crystal; case; theory; remark; result
the hcp Ru(0001) / 4 atomic planes of hcp Ti(0001) / CsCl-type RuAl(110) junction; listed from the bottom up, matched at 12:10:6 surface cells, strained by up to 3.7%, each crystal's close-packed rows turned from the last one's by 27° then 21°; r2SCAN meta-GGA; an idealized interface; "interlayer spacing (between the Ti and the upper RuAl) 2.27 Å; Ti–Al distance of closest approach between the Ti interlayer and the RuAl on top 2.62 Å; Ti–Ru distance of closest approach between the Ti interlayer and the RuAl on top 2.32 Å"
hcp Ru(0001) / 7 atomic planes of N-terminated rock-salt TaN(111) / hcp Ru(0001) junction; listed from the bottom up, matched at 4:3:4 surface cells, strained by up to 0.3%, each crystal's close-packed rows turned from the last one's by 30° then 30°; r2SCAN meta-GGA; "an idealized interface; a layer is distorted or partly rebuilt"; "spacing between the terminal TaN plane and the first plane of the upper Ru 2.82 Å; shortest interfacial N-Ru distance, TaN to top Ru 3.28 Å"